Calculated properties

Task: estimate the HSEsol result for Sc₄CuAuAg₆ in I4mm (remark: doubtful: it includes the strain energy of another functional's geometry).
Answer: energy of mixing from Sc2AuAg3 and Sc2CuAg3 in the P4mm structure -1.011 meV/atom